Compound; System; Functional; Remark; Core-level C 1s binding-energy shift (relative to C bonded to 2 H, N and C in gaseous NEt3) [eV]; Initial-state part of the C 1s shift (relative to C bonded to 2 H, N and C in gaseous NEt3) [eV]; Final-state (screening) part of the C 1s shift (relative to C bonded to 2 H, N and C in gaseous NEt3) [eV]
hydroxylated m-ZrO2(-111) slab with 4.5 bridge-bonded OH per nm² of surface; "C atom (bonded to 2 H, N and C; one of 3 alike) of intact adsorbed NEt3, coverage 0.75 per nm²"; r2SCAN ΔSCF on r2SCAN+rVV10 geometries; not checked against measurements; -0.66; 0.49; -1.15